DFT results

- tetragonal Al3Ru2 (space group I4/mmm), Bi dopant on an Al site, the lowest of the inequivalent sites, rich limits set by the pure elements or spontaneous vacancies, ignoring other compounds: optB86b-vdW on r2SCAN geometries (remark: not checked against measurements) solution energy of Bi under Ru-rich conditions, relative to bulk Bi 1.74 eV, solution energy of Bi under Al-rich conditions, relative to bulk Bi 2.85 eV
- W(CO)6 adsorbed on monolayer WS2 (freestanding), coverage 0.72 per nm², intact: r2SCAN+rVV10 shortest non-bonded adsorbate O to surface S distance 3.38 angstrom
- gas-phase conversion of SiCl(CH3)3 to Si(CH3)3(SCH3) via protonolysis by CH3SH with release of HCl: ωB97X-D3(BJ) entropy of reaction at 298 K and 1 bar -10.8 J/(mol K), zero-point energy correction to the reaction enthalpy -4.2 kJ/mol
- cubic yttrium oxide (space group Ia-3), complex of a Ca dopant on an Y site and a Ge dopant on an Y site, in its lowest form at each charge: DD-r2SCAN (remark: the supercell may bias an open shell's anisotropy; not checked against measurements) (dE_f/dε_∥)_min over orientations, (001) biaxial strain, tension positive, q = +2, EF = E_VBM 3 meV/%, largest (most positive) strain derivative of the formation energy among defect orientations, (001) biaxial tension, charge state +2, Fermi level at the valence band maximum 67 meV/%, lowest slope of formation energy vs. tensile strain among defect orientations, uniaxial stress along [110], charge +2, Fermi level at the valence band maximum 0 meV/%, max ∂E_form/∂ε for [110] uniaxial stress, tension positive, maximum taken over orientations, charge state q = +2, εF = VBM 32 meV/%
- TiCl4* dissociation to TiCl3* + Cl* on the Ti5Si3(0001) surface exposing both Si and Ti: harmonic transition-state theory on RPBE//rev-vdW-DF2 (remark: the program warned about an electronic state; it probably has a faster way to split) log10 k_fwd (s⁻¹) at 200 °C 11.3, log10 k_fwd (s⁻¹) at 300 °C 11.6, log10 k_fwd (s⁻¹) at 400 °C 11.7, log10 of the site-normalized backward rate constant in s⁻¹ at unit coverages, 300 °C -5.6, log10 of the reaction probability per incident gas molecule at 300 °C 0.0
- hydroxylated α-cristobalite SiO2(101) (single silanols, 4.9 OH/nm²), band of the bend of OH bonded to Si (mixed with the Si-O stretch of OH bonded to Si; motion of the slab's own bonds; 4 modes per cell) at the reacting site after the step O-SiMe3* + SiCl4 → O-SiCl3* + SiMe3Cl (earlier: SiMe3(NMe2) binds at O-H and loses NMe2 as HNMe2), 1.6 nm² cell: r2SCAN+rVV10 (remark: the product may have lower forms) participation of the named motion in the band 60 %
- aqueous cleavage of the Si-O bond of Si(C(CH3)3)(CH3)2-OSiH3 (a cluster model of a silylated oxide or low-k film) by acid hydrolysis with H3O⁺, 3 further explicit waters, etchant at 1 mol/L, direct path with no adduct: PBE0-D3(BJ)/SMD//B3LYP-D4 (remark: this method missed its lab check; probably too high, as the hydronium must stay beside the bond) activation free energy at 25 °C (largest rise from the reactants or any earlier minimum) 116.7 kJ/mol, log10(k_Eyring/s⁻¹) per bond at 25 °C with 1 mol/L etchant -7.7
- reaction Ni(CO)4* → Ni(CO)3* + CO* on Ni-terminated δ-Ni2Si(100) (axes b < a < c) precovered with 4.8 I per nm², 1.05 nm² cell: harmonic transition-state theory on rev-vdW-DF2 (remark: this method missed its lab check on clean surfaces' barriers; the saddle has no imaginary mode on a rigid slab; the layer rearranges into a higher form than its reference, and a lower one may exist; may be too fast, as any rise to the separated fragments isn't counted) log10 of the reactive sticking coefficient at 300 °C, neglecting site blocking by the layer 0.0
- amorphous GeSe, reaction Ge-Se + NH3 → Ge-NH2 + H-Se of one molecule with one Ge-Se bond, at one 2.43 Å bond picked for a low transition state, with the attacked Ge bonded to 2 Se and 2 Ge, and the leaving Se to 2 Ge at an angle of 94° to the bond: PBE0-D3(BJ) on r2SCAN+rVV10 geometries (remark: the same calculation in r2SCAN+rVV10 missed its lab check on reaction energies; a learned potential made the glass; other bonds change too) ΔE_rxn (vs. free molecule + empty glass, negative = favourable) 0.52 eV
- intermediate in the aqueous oxidation of the Si-H bond of SiH(NH2)2-H (a cluster model of hydrogen-rich nitride or polysilazane) by peracetic acid, 3 further explicit waters, etchant at 1 mol/L, multistep oxidation; at this point: adduct: B3LYP-D4/C-PCM Si–H_LG distance (LG: leaving group) 1.486 angstrom, interatomic distance between Si and O in the new bond 1.818 angstrom, angle subtended at the central atom by the added group and the leaving group 83 °
- amorphous InGaZnO4 with 6.9 OH groups/nm², C atom (in C5H14NOSn; bonded to H, 2 C and Sn) of the adsorbed product of the step O-Sn(iPr)(NMe2)2* + H2O → O-Sn(iPr)(NMe2)(OH)* + HNMe2 (earlier: Sn(iPr)(NMe2)3 binds at O-H and loses NMe2 as HNMe2), coverage 0.86 per nm²: r2SCAN ΔSCF on r2SCAN+rVV10 geometries (remark: not checked against measurements; one small patch, and a learned potential made the glass; the surface is metastable, as it has a lower form; the product may have lower forms) core-level C 1s binding-energy shift (relative to C bonded to H, 2 C and Sn in gaseous Sn(iPr)(NMe2)3) -0.43 eV, initial-state part of the C 1s shift (relative to C bonded to H, 2 C and Sn in gaseous Sn(iPr)(NMe2)3) 0.35 eV, final-state (screening) part of the C 1s shift (relative to C bonded to H, 2 C and Sn in gaseous Sn(iPr)(NMe2)3) -0.78 eV
- baddeleyite-type hafnium oxide, complex of a S dopant on an O site and a Sr dopant on a Hf site, charge +1, spin 1/2, on the O site with 3 Hf at a mean 2.08 Å, about C1 symmetry, nucleus: Sr with 6 O at 2.25 to 2.51 Å and 1 S at 2.74 Å, part of the defect, 2.74 Å from the atom with the most spin: HSE06 hybrid DFT (remark: this charge is never the stable one; the isotropic part lacks core polarization) isotropic ⁸⁷Sr hyperfine coupling constant -0.50 MHz, axial hyperfine constant b(⁸⁷Sr) (with A∥ = a + 2b) -2.15 MHz